With r2SCAN+rVV10, we obtain for Hf–Zr–O glass (28 at.% Hf, 5.3 at.% Zr and 66.7 at.% O) (remark: a learned potential made the glass) a gravimetric density of 8.853 g/cm^3, a Young's modulus of 149 GPa, an average cation coordination of 6.52, an average bond length of 2.111 Å and a formation energy per atom of -3.71 eV/atom.
Calculations on amorphous Co30Fe28B27Nb15 with r2SCAN (remark: a learned potential made the glass) yield a gravimetric density of 7.837 g/cm^3, a CN_avg of 11.9, an average bond length of 2.463 Å and a formation energy per atom of -0.0762 eV/atom.
Calculations on SiTe glass (atomic ratio Si:Te = 12:88) with r2SCAN+rVV10 (remark: a learned potential made the glass) yield a gravimetric density of 5.255 g/cm^3, a Young's modulus of 17.9 GPa, a CN_avg of 2.42, an average bond length of 2.719 Å and a formation energy per atom of 0.0870 eV/atom.
With r2SCAN+rVV10, we obtain for La–Si–O glass (23 at.% La, 14.1 at.% Si and 62.8 at.% O) (remark: a learned potential made the glass) a gravimetric density of 5.142 g/cm^3, a Young's modulus of 77.0 GPa, an average cation coordination of 5.93, an average bond length of 2.289 Å and a formation energy per atom of -3.52 eV/atom.
With r2SCAN+rVV10, we obtain for AsTeSe glass (atomic ratio As:Te:Se = 5:90:5) (remark: a learned potential made the glass) a gravimetric density of 5.625 g/cm^3, a Young's modulus of 18.0 GPa, a CN_avg of 2.34, an average bond length of 2.813 Å and a formation energy per atom of 0.121 eV/atom.
Calculations on Si–Ta–La–O glass (21.4 at.% Si, 6.9 at.% Ta, 4.6 at.% La and 67.1 at.% O) with a learned potential yield a specific mass of 3.849 g/cm^3, an atomic density (N) of 65.00 atoms/nm³ and a mean coordination of the cations of 4.658.
Calculations on amorphous In57Zn26Sn11Hf6 oxide with r2SCAN+rVV10 (remark: a learned potential made the glass) yield a gravimetric density of 6.711 g/cm^3, a Young's modulus of 100 GPa, an average cation coordination of 5.32, an average bond length of 2.108 Å and a formation energy per atom of -1.86 eV/atom.
Calculations on La–Hf–Y–O–N glass (29.5 at.% La, 6 at.% Hf, 4.4 at.% Y, 54.7 at.% O and 5.4 at.% N) with r2SCAN+rVV10 (remark: a learned potential made the glass) yield a gravimetric density of 6.531 g/cm^3, a Young's modulus of 82.4 GPa, an average cation coordination of 6.11, an average bond length of 2.391 Å and a formation energy per atom of -3.48 eV/atom.
Calculations on Hf–Al–O glass (29.1 at.% Hf, 5.1 at.% Al and 65.8 at.% O) with r2SCAN+rVV10 (remark: a learned potential made the glass) yield a gravimetric density of 8.782 g/cm^3, a Young's modulus of 158 GPa, an average cation coordination of 6.19, an average bond length of 2.077 Å and a formation energy per atom of -3.66 eV/atom.
With r2SCAN, we obtain for amorphous Fe79P16Si5 (remark: a learned potential made the glass) a gravimetric density of 7.041 g/cm^3, a CN_avg of 12.2, an average bond length of 2.567 Å and a formation energy per atom of -0.0998 eV/atom.
With r2SCAN+rVV10, we obtain for SbTeSe glass (atomic ratio Sb:Te:Se = 32:55:13) (remark: a learned potential made the glass) a gravimetric density of 5.723 g/cm^3, a Young's modulus of 21.4 GPa, a CN_avg of 2.54, an average bond length of 2.836 Å and a formation energy per atom of -0.0205 eV/atom.
With r2SCAN+rVV10, we obtain for GaSe glass (atomic ratio Ga:Se = 8:92) (remark: a learned potential made the glass) a gravimetric density of 4.280 g/cm^3, a Young's modulus of 14.4 GPa, a CN_avg of 2.21, an average bond length of 2.375 Å and a formation energy per atom of -0.0343 eV/atom.